First-principles data

## CuHS (P-3m1)
hybrid DFT (HSE06) results
theoretical E$_{g}$: 1.27 eV

## HgInSbTe (Pmm2, orthorhombic)
r2SCAN+rVV10 results
ΔH$_{f}$: -0.18 eV/atom